* C15 CeMg2 (Fd-3m): r2SCAN+rVV10 density of states within about 0.2 eV of the Fermi energy 2.179 states/eV per atom, spin polarisation near the Fermi level 71.11 %, max. atomic spin moment m_s 1.039 μ_B
* Sn₂Ge₂SeTe₃ (Pm), -2.25% strain along the [100] axis, no transverse cell relaxation: rev-vdW-DF2 mean NN distance 2.754 Å, shortest Se–X distance (X in the first shell) 2.532 Å, longest Se–neighbour distance in the first coordination sphere 2.836 Å